Computed values

1. wurtzite ZnO doped with 8.33% Cd on the cation sites, (0001) film, in-plane biaxial strain -2%, a single quasi-random Zn$_{44}$Cd$_{4}$O$_{48}$ configuration: r2SCAN (remark: not checked against measurements) longitudinal sound speed along c at open circuit 6.63 km/s
2. wurtzite-type GaN with calcium substituted on 16.7% and zirconium on 16.7% of the cation sites, (0001) film, in-plane biaxial strain +2%, a single quasi-random Ga$_{32}$Ca$_{8}$Zr$_{8}$N$_{48}$ configuration: LDA (remark: not checked against measurements) longitudinal sound speed along c at open circuit 6.34 km/s
3. wurtzite-type GaN with calcium substituted on 16.7% and silicon on 16.7% of the cation sites, (0001) film, in-plane biaxial strain 0%, a single quasi-random Ga$_{32}$Ca$_{8}$Si$_{8}$N$_{48}$ configuration: r2SCAN (remark: not checked against measurements) longitudinal sound speed along c at open circuit 7.53 km/s